Calculated properties

RuSi₂ (space group No. 64)
functional: r²SCAN
electron density-of-states effective mass: 1.5 mₑ
conduction band effective density of states Nc at 300 K: 4.7e+19 cm⁻³
energy offset of the second conduction band from the first: 0.00 eV
effective mass of a hole (m*h): 0.20 mₑ
effective hole mass for density of states calculations: 0.19 mₑ
valence band effective density of states Nv at 300 K: 2.1e+18 cm⁻³

Ca₇Sb₃N₂ (space group No. 139)
functional: r2SCAN+rVV10
shortest Ca–N distance: 2.39 Å
shortest Ca–Sb distance: 3.20 Å

ZnPtIrSc (space group No. 47)
functional: r²SCAN
R(450 nm): 57 %
R(550 nm): 55 %
R(633 nm): 60 %
R(650 nm): 60 %

Cs2SrPuO4 (space group P2/m)
functional: r²SCAN
electron effective mass m*: 3.40 mₑ

PdCo₆Ti₅ (space group No. 65)
functional: r²SCAN
elastic modulus c11: 283 GPa
elastic modulus c12: 88.6 GPa
elastic modulus c13: 130 GPa
elastic modulus c22: 287 GPa
elastic modulus c23: 127 GPa
elastic modulus c33: 248 GPa

Pt₃LaAs (space group No. 129)
functional: r²SCAN
imaginary part of the interband dielectric function at 0.5 eV: 41
imaginary part of the interband dielectric function at 0.75 eV: 35
imaginary part of the interband dielectric function at 1 eV: 36
imaginary part of the interband dielectric function at 1.25 eV: 33
imaginary part of the interband dielectric function at 1.5 eV: 27
imaginary part of the interband dielectric function at 2 eV: 17

Ca₂Cs₃F₇ (space group No. 139)
functional: r²SCAN
bulk modulus divided by modulus of rigidity: 2.15
longitudinal elastic wave velocity (vl): 4.07 km/s
transverse sound velocity: 2.18 km/s
mean sound velocity vm: 2.44 km/s
Debye temperature: 266 K
minimal lattice thermal conductivity (k_min): 0.63 W m-1 K-1

AuCoNb₂ (space group No. 123)
functional: r²SCAN
absolute local spin moment on Co including SOC: 1.53 Bohr magnetons

Ga₂Ti (space group No. 65)
functional: r²SCAN
elastic modulus c11: 215 GPa
elastic modulus c12: 62.6 GPa
elastic modulus c13: 76.8 GPa
elastic modulus c22: 198 GPa
elastic modulus c23: 72.4 GPa
elastic modulus c33: 204 GPa

Ca2TiVO6 (space group P21/c)
functional: r2SCAN+U
Curie temperature: 25 K
T_MFA: 37 K
TCW: 37 K
magnon bandwidth W: 49 meV
quadratic spin-wave dispersion coefficient: 59 meV Å²
Aex: 0.22 pJ/m

NaK₅I₆ (space group No. 12)
functional: r2SCAN+rVV10 shifted to the HSE06 gap
direct absorption edge (α = 1 μm⁻¹): 4.94 eV
theoretical absorption edge offset above Eg: 0.02 eV
direct absorption edge (α = 10 μm⁻¹): 5.75 eV
α at 589 nm (direct transitions only): 0.00 per μm
ideal PCE at 0.5 μm absorber thickness (direct transitions only): 0.0 %

MoAgBrCl₆ (space group No. 1)
functional: r2SCAN + spin-orbit coupling
SOC-induced valence-band spin splitting: 39 meV
valence-band spin-splitting coefficient α: 0.26 eV Å
conduction band spin-splitting energy: 42 meV
coefficient α of the linear-in-k spin splitting in the conduction band: 0.32 eV Å

PaOCl (space group No. 166)
functional: r2SCAN+rVV10
effective mass of electrons in the (001) plane: 2.2 mₑ
me*[001]: 38 mₑ

AcLiOS (space group No. 129)
functional: r2SCAN shifted to the HSE06 gap
static refractive index n(0): 2.12
electronic contribution to the dielectric constant: 4.49
refractive index at 589 nm: 2.18
Δn (long-wavelength limit): 0.027
birefringence Δn at 589 nm: 0.030
constringence: 26

C16H24Br4N2Zn (space group P1)
functional: r2SCAN+rVV10
theoretical Eg^dir: 3.37 eV

Fe₅NiO₈ (space group No. 12)
functional: r2SCAN+U
mh* (10° from a*): 1.8 mₑ
hole effective mass along b: 4.7 mₑ
m* of holes at 10° from the c-axis: 4.9 mₑ